HSE06 predicts that a H–Si defect pair (Hᵢ–Si_Ge) in alpha-germanium (at the measured lattice, charge 0, spin 1/2, about C3v symmetry, nucleus: Ge with 4 Ge at 2.44 to 2.45 Å, 5.91 Å from the atom with the most spin, mean of 3 alike) (remark: this charge is never the stable one; probably depends on the cell's size; the isotropic part lacks core polarization) has a ⁷³Ge isotropic HF parameter a of -20.6 MHz and a ⁷³Ge dipolar hyperfine constant T (A∥ = a_iso + 2T) of -0.61 MHz.

harmonic transition-state theory on r²SCAN+rVV10//rev-vdW-DF2 predicts that the surface reaction HI_ad → H_ad + I_ad on Rh(111) in the presence of 11.9 preadsorbed F per nm² (1.01 nm² cell) (remark: the same calculation in rev-vdW-DF2 missed its lab check on clean surfaces' barriers; any barrier to entering the layer is left out; no saddle, as the path falls straight to the products; the slab's lower magnetic state isn't used) has a log10 of the reactive uptake coefficient at 300 °C, excluding site blocking by the layer of 0.0.